{"formula": "Ba6HfTiO10", "sg": "I-42m, No. 121", "xc": "PBE+U", "remark": "doubtful: the cell and its end members may not have kept one structure", "mixing energy relative to Ba3TiO5 and Ba3HfO5 in the I4/mcm structure [meV/atom]": 3.216}